We ran DFT-PBEsol on the yttrium cobalt germanide YCo<sub>2</sub>Ge<sub>2</sub> in #139 (remark: without LO-TO splitting) and found that its maximum zone-center phonon frequency (no LO-TO splitting) is 310 1/cm. We ran MACE-MPA-0 (machine-learned potential) on Cs<sub>4</sub>Sr<sub>2</sub>Cl<sub>4</sub>IBr<sub>3</sub> in #38 (remark: without LO-TO splitting) and found that its maximum zone-center phonon frequency (no LO-TO splitting) is 241 1/cm. We ran DFT-PBEsol on YInOTe<sub>2</sub> in #129 (remark: without LO-TO splitting) and found that its maximum zone-center phonon frequency (no LO-TO splitting) is 499 1/cm. When MgLi<sub>2</sub>SiTe<sub>4</sub> in #121 is calculated with PET-OMat-S+D3(BJ) (machine-learned potential) (remark: without LO-TO splitting), the maximum zone-center phonon frequency (no LO-TO splitting) is 389 1/cm. When the strontium zinc phosphide Sr<sub>3</sub>Zn<sub>2</sub>P<sub>4</sub> in #12 is calculated with DFT-PBEsol (remark: without LO-TO splitting), the maximum zone-center phonon frequency (no LO-TO splitting) is 417 1/cm. We ran MEAM (force field) on intermetallic Pd<sub>3</sub>Al in #139 (remark: without LO-TO splitting) and found that its maximum zone-center phonon frequency (no LO-TO splitting) is 259 1/cm. We ran rev-vdW-DF2 on InScN2 in P-3m1 (remark: without LO-TO splitting) and found that its maximum zone-center phonon frequency (no LO-TO splitting) is 550 1/cm. When the tantalum iridium oxide Ta<sub>2</sub>IrO<sub>6</sub> in #164 is calculated with hybrid DFT (HSE06) (remark: without LO-TO splitting), the maximum zone-center phonon frequency (no LO-TO splitting) is 720 1/cm.